{"compound": "reaction Ru(C2H5)Cp(CO)2* → Ru(CH3CH)Cp(CO)2* + H* on Ru(10-11)", "method": "rev-vdW-DF2", "transition-state C–H bond length for the bond being broken [Å]": 1.52, "ν‡ (magnitude of the imaginary frequency, fixed slab) [cm⁻¹]": 728, "net atomic Bader charges summed over the adsorbate in the transition state [e]": -1.06, "ΔE_ZPE‡ for the forward reaction [eV]": -0.14}
{"compound": "reaction Ir(MeCp)(chd)* → Ir(cyclo[CH2CHCHCHCHCH])(MeCp)* + H* on Ir(111) precovered with 5.6 NH per nm²", "system": "1.61 nm² cell, chd: 1,3-cyclohexadiene", "method": "rev-vdW-DF2", "remark": "the layer has a lower arrangement that the search missed; the search may have missed a lower arrangement of the layer", "transition-state C–H bond length for the bond being broken [Å]": 1.58, "ν‡ (magnitude of the imaginary frequency, fixed slab) [cm⁻¹]": 862, "net atomic Bader charges summed over the adsorbate in the transition state [e]": -0.02, "ΔE_ZPE‡ for the forward reaction [eV]": -0.18}
{"compound": "dissociation of adsorbed CCHCHCHC into adsorbed CCHCHCC and H on Mo(110)", "method": "rev-vdW-DF2", "transition-state C–H bond length for the bond being broken [Å]": 1.45, "ν‡ (magnitude of the imaginary frequency, fixed slab) [cm⁻¹]": 775, "net atomic Bader charges summed over the adsorbate in the transition state [e]": -2.10, "ΔE_ZPE‡ for the forward reaction [eV]": -0.14}
{"compound": "dissociation of adsorbed CH2CCHCH into adsorbed CH2CCHC and H on Rh(111)", "method": "rev-vdW-DF2", "transition-state C–H bond length for the bond being broken [Å]": 1.58, "ν‡ (magnitude of the imaginary frequency, fixed slab) [cm⁻¹]": 786, "net atomic Bader charges summed over the adsorbate in the transition state [e]": -0.47, "ΔE_ZPE‡ for the forward reaction [eV]": -0.13}
{"compound": "N(CH3)3* → CH3N(CH2)CH3* + H* on Al/Co-terminated CoAl(110)", "method": "rev-vdW-DF2", "transition-state C–H bond length for the bond being broken [Å]": 1.44, "ν‡ (magnitude of the imaginary frequency, fixed slab) [cm⁻¹]": 915, "net atomic Bader charges summed over the adsorbate in the transition state [e]": -0.36, "ΔE_ZPE‡ for the forward reaction [eV]": -0.16}
{"compound": "dissociation of adsorbed CHC into C2* and H* on Al-terminated Al3Ta(110)", "method": "rev-vdW-DF2", "transition-state C–H bond length for the bond being broken [Å]": 1.82, "ν‡ (magnitude of the imaginary frequency, fixed slab) [cm⁻¹]": 680, "net atomic Bader charges summed over the adsorbate in the transition state [e]": -2.84, "ΔE_ZPE‡ for the forward reaction [eV]": -0.15}
{"compound": "reaction CH3CH2C(O)CHCHCHCH* + O* → CH3CHC(O)CHCHCHCH* + OH* on the Ni(111) surface", "method": "rev-vdW-DF2", "remark": "the barrier may be too low, as DFT didn't follow the whole path", "transition-state C–H bond length for the bond being broken [Å]": 1.51, "transition-state H–O distance for the bond being formed [Å]": 1.15, "ν‡ (magnitude of the imaginary frequency, fixed slab) [cm⁻¹]": 863, "net atomic Bader charges summed over the adsorbate in the transition state [e]": -1.56, "ΔE_ZPE‡ for the forward reaction [eV]": -0.14}
{"compound": "dissociation of adsorbed CH3C(CH2)NCH into CH2C(CH2)NCH* and H* on Si-terminated CoSi2(111)", "method": "rev-vdW-DF2", "transition-state C–H bond length for the bond being broken [Å]": 1.65, "ν‡ (magnitude of the imaginary frequency, fixed slab) [cm⁻¹]": 863, "net atomic Bader charges summed over the adsorbate in the transition state [e]": -1.93, "ΔE_ZPE‡ for the forward reaction [eV]": -0.19}
{"compound": "reaction Ta((CH3)3CN)(N(CH3)2)3* → Ta((CH3)3CN)(CH3NCH2)(N(CH3)2)2* + H* on N-terminated ε-TaN(10-11)", "method": "rev-vdW-DF2", "transition-state C–H bond length for the bond being broken [Å]": 1.43, "ν‡ (magnitude of the imaginary frequency, fixed slab) [cm⁻¹]": 986, "net atomic Bader charges summed over the adsorbate in the transition state [e]": -0.42, "ΔE_ZPE‡ for the forward reaction [eV]": -0.18}
{"compound": "the reaction CH3CH2CH3* → CH3CH2CH2* + H* on Ni/Si-terminated NiSi(111)", "method": "rev-vdW-DF2", "transition-state C–H bond length for the bond being broken [Å]": 1.45, "ν‡ (magnitude of the imaginary frequency, fixed slab) [cm⁻¹]": 1206, "net atomic Bader charges summed over the adsorbate in the transition state [e]": -0.30, "ΔE_ZPE‡ for the forward reaction [eV]": -0.14}